rhombohedral MgCdHg2Te4 in R3m, rhombohedral / DFT-PBEsol / heat of formation -0.4 eV per atom
USb2 in P4/nmm / DFT-PBEsol (remark: not the ground state) / heat of formation -0.2 eV per atom; vs observed: formation enthalpy -176 kJ/mol, or -0.608 eV/atom (298 K)
orthorhombic Ge2Sn2Se3Te in Amm2, orthorhombic / r²SCAN+rVV10 / heat of formation -0.2 eV per atom
tetragonal LiTiPt2 in P4/mmm, tetragonal / DFT-PBEsol / heat of formation -0.8 eV per atom
tetragonal AgNaIn2Te4 in I-4, tetragonal / DFT-PBEsol / heat of formation -0.4 eV per atom
tetragonal CrPt6Au in P4/mmm, tetragonal, spins ferromagnetic / WC (remark: doubtful: it includes the strain energy of another functional's geometry) / heat of formation -0.1 eV per atom
orthorhombic Hf2RuPt in Pmmm, orthorhombic / DFT (r2SCAN) / heat of formation -0.9 eV per atom
cubic Rb3CoH6 in Fm-3m, cubic / DFT (LDA) / heat of formation -0.4 eV per atom
orthorhombic Mg2Sn2PAs3 in Amm2, orthorhombic / DFT-PBEsol / heat of formation -0.2 eV per atom
trigonal Zr2TiSe3Te3 in P3m1, trigonal / DFT (r2SCAN) (remark: doubtful: it includes the strain energy of another functional's geometry) / heat of formation -1.2 eV per atom
trigonal Ta2MoSe4Te2 in P3m1, trigonal / OFR2 (remark: doubtful: it includes the strain energy of another functional's geometry) / heat of formation -0.7 eV per atom
Ca2PdGa3Al4 in P-4m2 / DFT-PBEsol / heat of formation -0.5 eV per atom
NbZrW2C4 in Imma, Imma order with 62% unlike pairs / MACE-MPA-0 (machine-learned potential) / heat of formation -0.2 eV per atom
C22H24O4 in P-1 / rVV10 (remark: doubtful: the cell isn't fully relaxed) / heat of formation -0.2 eV per atom
rhombohedral Cu8In3Sn in R3m, rhombohedral / DFT-PBEsol / heat of formation 0.0 eV per atom
tetragonal Ti2Au2AlTl in P-4m2, tetragonal / PET-OMat-S (machine-learned potential) / heat of formation -0.2 eV per atom
monoclinic Au4AgAl in C2/m, monoclinic / DFT-PBEsol / heat of formation -0.2 eV per atom
cubic LaOH in F-43m, cubic / hybrid DFT (HSE06) (remark: doubtful: it includes the strain energy of another functional's geometry) / heat of formation -2.3 eV per atom
monoclinic NiAu5In4 in C2/m, monoclinic / r²SCAN+rVV10 / heat of formation -0.2 eV per atom
cubic WCr4Al in F-43m, cubic / PET-OMat-S (machine-learned potential) / heat of formation 0.0 eV per atom
hexagonal YRu in P6_3/mmc, hexagonal / WC / heat of formation -0.2 eV per atom
tetragonal FeCo2Al3 in I4/mmm, tetragonal / DFT (r2SCAN) / heat of formation -0.4 eV per atom
trigonal VWSiC3 in P3m1, trigonal / PET-MAD-S 1.6 (machine-learned potential) / heat of formation 0.1 eV per atom
tetragonal TaVIr2 in I4mm, tetragonal / DFT (r2SCAN) / heat of formation -0.6 eV per atom
Cs2CoH4 in I4/mmm / SevenNet-0 (machine-learned potential) / heat of formation -0.1 eV per atom
monoclinic AuZnInSe3 in Cm, monoclinic / WC (remark: doubtful: it includes the strain energy of another functional's geometry) / heat of formation -0.4 eV per atom
tetragonal Ti4CrCu3 in P4/mmm, tetragonal / DFT-PBEsol / heat of formation -0.1 eV per atom
orthorhombic Ta2W3Sn in Cmmm, orthorhombic / RPA@r²SCAN / heat of formation 0.1 eV per atom
Hf3Ni in Cmcm / hybrid DFT (HSE06) (remark: doubtful: it includes the strain energy of another functional's geometry) / heat of formation -0.2 eV per atom
Ta2Re2S5Te3 in P3m1 / rev-vdW-DF2 / heat of formation -0.6 eV per atom
tetragonal KNaTlPO4 in I-4, tetragonal / RPA@r²SCAN / heat of formation -2.1 eV per atom
tetragonal Ti6CoZn in I4/mmm, tetragonal / PET-OMat-S (machine-learned potential) / heat of formation -0.1 eV per atom